## hexagonal Au1 C2 Hf4 Zn1 (space group P-6m2), (11-20) slab, 6.5 Å thick film
DFT-r2SCAN results
DOS within ~0.2 eV of EF: 0.578 states/eV per atom

## tetragonal In1 Np2 Rh2 (space group P4/mbm), (100) slab, 3.7 Å thick film
DFT-PBEsol results
DOS within ~0.2 eV of EF: 3.181 states/eV per atom
spin polarization near EF: 79.49 %
largest atomic spin magnetic moment: 3.391 μ_B